{"formula": "Ge₄Ni₇", "sg": "Imm2, No. 44", "case": "(100) facet, Ge4Ni7 termination above Ge4Ni7", "xc": "r²SCAN", "work function φ [eV]": 4.92}
{"formula": "Al₄InS₇", "sg": "Pmn2₁, No. 31", "case": "(100) facet, AlS₂ termination above AlS, from the bulk band edges", "xc": "r²SCAN", "ionization potential (IP) [eV]": 6.27}
{"formula": "Ca₆FeN₅", "sg": "P6₃/mcm, No. 193", "case": "(101̄2) facet, Ca termination above N, Ca, N, Ca and Fe", "xc": "r²SCAN", "surface energy [J/m²]": 0.84}
{"formula": "Sb₂Sr", "sg": "P2₁/m, No. 11", "case": "(102̄) facet, Sb termination above SrSb", "xc": "r2SCAN+rVV10", "work function φ [eV]": 3.44}
{"formula": "hexagonal boron nitride", "case": "(B_N–Hᵢ) defect complex", "xc": "HSE", "remark": "shallow levels aren't counted", "maximum stable charge [e]": 1, "lowest stable charge state [e]": -1}
{"formula": "La5Sn2O12", "sg": "C2/m", "case": "(11-2) surface, ending in SnO4 over O and 5 La and, on the other side, ending in O over O", "xc": "r²SCAN", "surface energy averaged over both terminations [J/m²]": 0.69, "azimuthally averaged mean surface stress (tensile > 0) [N/m]": 0.9}
{"formula": "monoclinic HfO2", "sg": "P21/c", "case": "S on O's site next to interstitial H", "xc": "PBE0", "remark": "S_O–H_i(+7) is lower with its parts further apart; S_O–H_i(+7) may not be converged; S_O–H_i(+5) may not be converged; a level of S_O–H_i may be missing", "charge-state transition level (+7/+5) referenced to the VBM [eV]": 1.19}
{"formula": "L12 Al₃Lu", "sg": "Pm3̄m, No. 221", "case": "(110) facet, LuAl termination above 2 Al", "xc": "r²SCAN", "work function φ [eV]": 3.49}